Simulation summary

- Zr4PtZn3 intermetallic in Pmm2, orthorhombic: DFT-r2SCAN minimum Zn–Zn interatomic distance 2.60 Å, minimum Pt–Zn interatomic distance 2.67 Å, minimum Zr–Pt interatomic distance 2.80 Å, minimum Zr–Zn interatomic distance 2.80 Å